## (130)-oriented BiMg2VO6 surface in No. 63
band alignment (HSE06, as a correction to r2SCAN) results
HSE06 conduction band offset relative to cubic SiC: 1.74 eV
hole barrier height Φ_h from cubic-phase SiC (HSE06): 0.78 eV
HSE06 barrier height min(Φ_e, Φ_h) from SiC (cubic) for the most stable surface orientation: 0.78 eV

## ordered Sr0.25Ca0.75TiO3 in No. 6
derived from HSE06, and from the study of self-trapping (r2SCAN, with the carrier's self-interaction removed), with any spin-orbit correction results
calculated bandgap with any SOC correction, minus the depth of the hole polaron level: 2.45 eV